First-principles data

According to r²SCAN, Li2PdBi2 (P21/c) has a magnetization M of 0.00 μ_B/atom.
According to r²SCAN, SrGeO3 (Pm-3m) has an electron band mass of 0.19 m_e.